Calculated properties

1. MnInN2 (space group I-42d): DFT-r2SCAN formation energy -0.2 eV per atom
2. monoclinic HfLu₂SrS₆ (space group C2/m): r²SCAN+rVV10 formation energy -2.2 eV per atom
3. cubic TiScC (space group F4̄3m): DFT-r2SCAN formation energy -0.6 eV per atom
4. triclinic Cd₈CuAg₁₅Ge₈OSe₃₁ (space group P1): HSEsol formation energy -0.4 eV per atom